According to DFT-r2SCAN, Ca2Pt2Cd (Immm) has a field gradient Vzz (Pt) of -28.6 ×10²¹ V/m² and a field gradient's asymmetry (Pt) of 0.93. According to DFT-r2SCAN, AuSc6S4 (gold scandium sulfide) (No. 63) has a field gradient Vzz (Au) of -19.0 ×10²¹ V/m², a field gradient's asymmetry (Au) of 0.97, a quadrupole coupling size (Au) of 252 MHz and a highest NQR line (Au) of 144 MHz.